DFT results

Tl4SbBr7 (C2/m) was studied in r²SCAN+rVV10, where its mean atomic volume equals 35 A^3/atom.
SrLa2Mg (Immm) was studied in r2SCAN meta-GGA, where its hyperbolic window width equals 0.00 eV and its interband ε2 averaged over 800–2500 nm equals 38.
Ca2Au3Zn4In (P-4m2) was studied in r2SCAN meta-GGA, where its density of states at the Fermi energy including spin-orbit interaction equals 0.46 per eV per atom.
Within r2SCAN meta-GGA, RhPd3Cu12 (P4/mmm) is found to have a 4d-projected local density of states at the Fermi level per eV per rhodium atom of 1.30, a 4d-projected local density of states at the Fermi level per eV per palladium atom of 0.20 and a 3d-projected local density of states at the Fermi level per eV per copper atom of 0.22.